{"formula": "hydroxylated (101) face of α-cristobalite SiO2 with 4.9 OH nm⁻² present as single silanols", "case": "band of the umbrella of CH3 bonded to Si (3 modes per cell) at the reacting site before the step O-SiMe3* + [AlMe2(OiPr)]2 → O-Al2Me3(OiPr)2* + SiMe4 (earlier: SiMe3(NMe2) binds at O-H and loses NMe2 as HNMe2), cell covering 1.6 square nanometres", "xc": "DFT (PBEsol)", "remark": "not checked against measurements; rough, from few k-points", "IR intensity per cell summed over both in-plane directions [km/mol]": 100}